Formula, Case, Theory, Remark, Result
α-cristobalite SiO2(101) with 4.9 single silanols per nm², "band of the C-O stretch of O bonded to C and Hf (mixed with the Hf-O stretch of O bonded to C and Hf; one mode per cell) at the reacting site after the step O-HfCl3* + tBuOH → O-HfCl2(OtBu)* + HCl (earlier: HfCl4 binds at O-H and loses Cl as HCl), 1.6 nm² cell", DFT-PBEsol, "not checked against measurements; the product may have lower forms; rough, from few k-points", in-plane IR intensity per cell (x + y) 350 km/mol
otherwise H-saturated Ge(110) surface, "band of the rock of SiH2 bonded to Ge and Si (mixed with the rock of SiH3 bonded to Si; one mode per cell) at the reacting site after the step Si2H6(g) → Si2H5* + H* (at two bonded surface atoms (bare Ge and bare Ge)), 1.4 nm² cell", DFT-PBEsol, "not checked against measurements; the product may have lower forms; less sure, as it couples to atoms that were held", IR intensity per cell from the dynamic dipole normal to the surface 0.6 km/mol